Q: What does DFT-HSE06 give for Cd3HgS3Se (R3m)?
A: The calculated smallest direct gap is 1.479 eV.

Task: estimate the DFT-PBEsol result for Ta3Si4 (I4/mmm).
Answer: bulk modulus 194 GPa

Q: What does DFT-PBEsol give for BaSrAu2Ga2Sn4 (Amm2)?
A: The volume is 25.1 Å³ per atom.

Task: estimate the DFT-r2SCAN result for Tl2BiAsTe4 (P2/m).
Answer: formation energy -0.22 eV per atom